Crystal & Space group & System & Method & Remark & Result \\
\hline
In6Al2PtO8 & Fm-3m & - & HSE06 & - & average volume per atom 14 Å3/atom \\
W$_{2}$Sn$_{2}$Te$_{5}$S$_{3}$ & No. 1 & - & rVV10 & - & polycrystalline longitudinal elastic wave velocity v$_{l}$ 2.472 km/s; polycrystalline shear wave velocity 1.237 km/s; Debye temperature derived from elastic moduli 136.2 K \\
ScZr$_{2}$N$_{3}$ & No. 164 & (10$\bar{1}$0) surface plane, film thickness 5.5 Å & TM & - & mean density of states in a window of roughly ±0.2 eV centred on E$_{F}$ 0.553 states/eV per atom \\
NpOSe & No. 129 & P$_{\mathrm{Se}}$, substituted fraction x = 1/8 & PBEsol & - & total spin magnetic moment of the cell 23.05 Bohr magnetons; largest on-site spin moment 2.670 Bohr magnetons \\
Rb$_{2}$KRhCl$_{6}$ & No. 164 & - & PBEsol & - & average volume per atom 32 Å3/atom \\
2H-YCuO$_{2}$ & No. 194 & Zn$_{\mathrm{Cu}}$, substituted fraction x = 1/8 & r²SCAN & - & ΔE$_{sub}$ 1.0 eV \\
Sn6Si5C & Cm & - & HSE06 & - & mean density of states in a window of roughly ±0.4 eV centred on E$_{F}$ 0.085 states/eV per atom \\
Cd4SSe3 & C2/m & (010) surface, 7.9 Å film & PET-OMat-S (machine-learned potential) & - & specific surface energy 0.4 J/m² \\
Zr$_{3}$Ta$_{2}$AlC$_{2}$ & No. 156 & - & HISS & - & calculated band gap E$_{g}$ 0.0 eV \\
Sc$_{4}$ZrRu$_{5}$ & No. 123 & - & PET-OMAD-S (machine-learned potential) & - & average volume per atom 16 Å3/atom \\
Sr2SnF8 & C2/m & Ge substituting for Sn, 1 in 4 & r²SCAN & - & calculated largest spacing between adjacent energy levels near the Fermi level 5.524 eV; calculated E$_{LUMO}$ − E$_{HOMO}$ 5.524 eV \\
Ba$_{2}$Zn$_{4}$AlSn$_{3}$ & No. 21 & Ni$_{\mathrm{Zn}}$ (site 2 of 3), substituted fraction x = 1/12 & r²SCAN & - & mean density of states in a window of roughly ±0.4 eV centred on E$_{F}$ 0.344 states/eV per atom \\
Rb2LiRhH6 & P-3m1 & (11-20) surface, 5.9 Å film & PBEsol & - & electron affinity χ 1.3 eV \\
NaCuMnSe2 & Cm & - & PBEsol & - & cell parameter a 6.935 Å; lattice parameter b 4.015 Å; c 7.127 Å \\
LaCu$_{7}$O$_{12}$ & No. 204 & - & optPBE-vdW & - & mean density of states in a window of roughly ±0.4 eV centred on E$_{F}$ 0.454 states/eV per atom \\
MgZn2S2Se & Imm2 & (100) surface, 9.7 Å film & rev-vdW-DF2 & - & electron affinity χ 3.8 eV \\
CdGa$_{2}$GeO$_{6}$ & No. 15 & (001) surface plane, film thickness 10.5 Å & PBEsol & - & specific surface energy 1.0 J/m² \\
Ba$_{2}$PdCuP$_{2}$ & No. 187 & neutral O$_{\mathrm{i}}$, 24-atom simulation cell & r²SCAN & - & maximum atomic displacement in the host lattice 0.120 Å \\
zero-dimensional perovskite Cs$_{4}$PbBr$_{6}$ & - & Ga$_{\mathrm{Pb}}$, substituted fraction x = 1/4 & HSE06 & - & cell parameter a 13.91 Å; c 17.43 Å; average bond length at the dopant site (6 nearest neighbors) 2.820 Å; relative change in mean atomic volume -1.194 % \\
Zr$_{6}$MnIn$_{2}$ & No. 189 & neutral V$_{\mathrm{In}}$, supercell size: 27 atoms, reference: pure elements & LDA & doubtful: it includes the strain energy of another functional's geometry & formation enthalpy 3.3 eV \\
Nb4V2C3 & - & (10-10) film, about 9 Å thick ({11-20} on the underlying hexagonal axes), with Hf for the outermost Nb & PBEsol & - & mean density of states in a window of roughly ±0.2 eV centred on E$_{F}$ 0.699 states/eV per atom \\
LaPd$_{3}$S$_{4}$ & No. 223 & neutral S$_{\mathrm{Pd}}$, 32-atom simulation cell & HSE06 & - & calculated largest spacing between adjacent energy levels near the Fermi level 0.335 eV; calculated E$_{LUMO}$ − E$_{HOMO}$ 0.000 eV \\
Zr$_{5}$Zn & No. 123 & - & r²SCAN & - & cell parameter a 3.237 Å; c 12.49 Å \\
Cs$_{2}$K$_{2}$OsO$_{4}$ & No. 12 & In$_{\mathrm{Os}}$, substituted fraction x = 1/4 & HSE06 & doubtful: it includes the strain energy of another functional's geometry & ΔE$_{sub}$ 1.4 eV \\